DFT results

formula, system, theory, remark, "average initial-state chemical shift in Ga 1s binding energy for the 27 sites that are 4-fold coordinated by oxygen, referenced to the mean over all gallium sites [eV]", "average initial-state chemical shift in Ga 1s binding energy for the 9 sites that are 5-fold coordinated by oxygen, referenced to the mean over all gallium sites [eV]"
amorphous InGaZnO_x (In/Ga/Zn molar ratio 1/2/1), "36 Ga atoms, quenched sample no. 5, free of defects", r²SCAN, not checked against measurements; a learned potential made the glass, 0.06, -0.18